trigonal FeMgCs2H6 (P-3m1, no. 164) was studied in PET-OMat-S (machine-learned potential), where its compression modulus equals 19 GPa.